DFT results

Compound	Symmetry	Theory	Remark	Formation energy [eV per atom]
Ca1 Rh1 Si3	I4mm	LDA	-	-0.69
Be1 Pb1 S2	C2/m	optB88-vdW	doubtful: it includes the strain energy of another functional's geometry	-0.66
ordered Zn<sub>0.25</sub>Hg<sub>0.75</sub>Te	R3m	PBEsol	-	-0.19
Al3 In1 P1 Sb3	R3m	r2SCAN+SOC	-	-0.31
Al1 In2 Sb3	Cm	PBEsol	-	0.02
Mg1 S1 Se5 Zn5	Pm	r2SCAN	-	-0.97
Ag1 I3 Na2	Immm	PBEsol	-	-1.03
Sn2TiSe6	R-3	r2SCAN+D3(BJ)	-	-0.66